{"formula": "Al2 I2 P2 Zn1", "sg": "Fmm2", "case": "C2 order with 100% unlike pairs", "xc": "PBE", "energy relative to the C2 ordering with 50% unlike pairs [meV per atom]": -17.20}
{"formula": "As2 In3 P1", "sg": "C2", "case": "C2 order with 56% unlike pairs", "xc": "PET-OMAD-S+D3(BJ) (machine-learned potential)", "energy relative to the C2 ordering with 50% unlike pairs [meV per atom]": 0.835}